DFT results

DFT (PBEsol) predicts that SrMnZnSb [P4/nmm] (remark: not the ground state) has a mean density of states in a window of roughly ±0.2 eV centred on EF of 0.589 states/eV per atom, a spin polarization ratio near the Fermi energy of -27.80 %, an arithmetic mean of the Voigt and Reuss shear moduli of 11.93 GPa, a Young's modulus E in the Hill approximation of 32.99 GPa, an elastic constant C11 of 63.41 GPa and an elastic constant C12 of 40.41 GPa.
SOGGA gives ZrVCu2Ga4 [P4mm] a mean density of states in a window of roughly ±0.2 eV centred on EF of 0.553 states/eV per atom.